Compound	Symmetry	Functional	Result
FrSnS<sub>3</sub>	No. 2	r2SCAN+rVV10 shifted to the HSE06 gap	long-wavelength refractive index 2.21; optical dielectric constant 4.87; optical constant n at 589 nm 2.33; static electronic birefringence 0.244; birefringence (λ = 589 nm) 0.308; V-number 12
Rb<sub>2</sub>TiBr<sub>2</sub>Cl<sub>4</sub>	No. 139	r2SCAN+rVV10	Rb 4p electron count per atom (filled states) 6.0; normalized first moment of the occupied Rb 4p projected density of states about the VBM -9.00 eV; Ti 3d electron count per atom (filled states) 2.4; Br 4p electron count per atom (filled states) 5.5; normalized first moment of the occupied Br 4p projected density of states about the VBM -1.26 eV; Cl 3p electron count per atom (filled states) 5.5
Zr3ZnN	Pm-3m	r2SCAN meta-GGA	Zr 4d PDOS at E<sub>F</sub> (states/eV/Zr atom) 0.70; Zn 3d PDOS at E<sub>F</sub> (states/eV/Zn atom) 0.011; N 2p PDOS at E<sub>F</sub> (states/eV/N atom) 0.035
NaAuSn	No. 62	r2SCAN meta-GGA	maximum ρλ over the transport axes 39.8 ×10⁻¹⁶ Ω m²
TiPt2Cu2	C2/m	r2SCAN meta-GGA	reflectance at a wavelength of 450 nm 55 %; reflectance at a wavelength of 550 nm 57 %; reflectance at a wavelength of 633 nm 57 %; reflectance at a wavelength of 650 nm 57 %
C<sub>18</sub>H<sub>20</sub>CuN<sub>6</sub>O<sub>10</sub>	No. 2	HSE06 hybrid DFT	theoretical energy gap 3.6 eV
CsAuSe<sub>3</sub>	No. 15	r2SCAN+rVV10	first-order pressure coefficient of the electronic gap -114 meV/GPa; theoretical band-gap deformation potential dE_g/d ln V 2.09 eV; theoretical direct-gap volume deformation potential a<sub>V</sub> 1.63 eV; K 18.3 GPa
C26H42Cl4N4O	P1	r2SCAN+rVV10 shifted to the HSE06 gap	long-wavelength refractive index 1.69; optical dielectric constant 2.86; optical constant n at 589 nm 1.72; static electronic birefringence 0.125; birefringence (λ = 589 nm) 0.137; V-number 33
ZrTaSi	No. 62	r2SCAN meta-GGA	volume-normalized absorption cross section of a small nanosphere in water (400–700 nm) 14 μm²/μm³; volume-normalized absorption cross section of a small nanosphere in water (700–1350 nm) 5.0 μm²/μm³
CsIn<sub>2</sub>WF<sub>8</sub>	No. 2	r2SCAN+U	nearest-neighbour W–F distance 1.94 Å; nearest-neighbour In–F distance 2.21 Å; nearest-neighbour Cs–F distance 2.93 Å
orthorhombic Sr₂IrAuAl₄	#38	r2SCAN meta-GGA	reflectance at a wavelength of 450 nm 40 %; reflectance at a wavelength of 550 nm 46 %; reflectance at a wavelength of 633 nm 57 %; reflectance at a wavelength of 650 nm 58 %
FePdPt<sub>14</sub>	No. 38	r2SCAN meta-GGA	nearest-neighbour Fe–Pt distance 2.73 Å; smallest platinum–platinum separation d<sub>min</sub> 2.74 Å; nearest-neighbour Pd–Pt distance 2.75 Å